Computed values

Q: What does harmonic transition-state theory on r2SCAN+rVV10//rev-vdW-DF2 give for the reaction Ru(PhEt)* + O* → Ru(cyclo[C(CHCH3)CHCHCHCHCH])* + OH* on Ru(10-11) (PhEt: ethylbenzene) (remark: the same calculation in rev-vdW-DF2 missed its lab check on barriers; the barrier may be too low, as DFT didn't follow the whole path)?
A: The log10 k_fwd (s⁻¹ per site, unit coverages) at 200 °C is 0.4, the log10 k_fwd (s⁻¹ per site, unit coverages) at 300 °C is 2.6, the log10 k_fwd (s⁻¹ per site, unit coverages) at 400 °C is 4.2 and the log10 of the reverse rate constant in s⁻¹ at 300 °C, per site at unit coverages is -1.1.

Q: What does harmonic transition-state theory on optB88-vdW//rev-vdW-DF2 give for the surface reaction HCOOH(ads) + I(ads) → HCOO(ads) + HI(ads) on Mo(321) (remark: the same calculation in rev-vdW-DF2 missed its lab check on barriers)?
A: The log10 k_fwd (s⁻¹ per site, unit coverages) at 200 °C is 1.9, the log10 k_fwd (s⁻¹ per site, unit coverages) at 300 °C is 3.8, the log10 k_fwd (s⁻¹ per site, unit coverages) at 400 °C is 5.2 and the log10 of the reverse rate constant in s⁻¹ at 300 °C, per site at unit coverages is 10.9.